GaAlPBi (space group Pmm2); PBEsol; compression modulus 58 GPa
CuTaSn (space group P63/mmc); PET-OMat-S (machine-learned potential); compression modulus 135 GPa
trigonal Ca2SrAs2 (space group P-3m1, No. 164); PBEsol; compression modulus 40 GPa
stannite-type CdCu2GeTe4; r2SCAN; compression modulus 52 GPa
NiCuAl2 (space group R3m); EAM (force field) (remark: doubtful: it relaxed to a cell whose proportions differ from the given one's by over 8%); compression modulus 77 GPa
tetragonal Ag5ScSr (space group I-4m2, No. 119); PBEsol; compression modulus 75 GPa
LaAuSi (space group P63/mmc); MACE-MPA-0 (machine-learned potential); compression modulus 67 GPa
triclinic Ga2InAsNSb (space group P1, No. 1); SevenNet-l3i5 (machine-learned potential); compression modulus 49 GPa
cubic RuRb2Br6 (space group Fm-3m, No. 225); SevenNet-l3i5 (machine-learned potential); compression modulus 11 GPa
tetragonal Ru2TiSb (space group P4/mmm, No. 123); PET-MAD-S 1.6 (machine-learned potential); compression modulus 173 GPa
tetragonal IrCoLaGe2 (space group I-4m2, No. 119); SevenNet-0 (machine-learned potential); compression modulus 111 GPa
tetragonal GaAl4Pt (space group P4/mmm, No. 123); PBEsol; compression modulus 102 GPa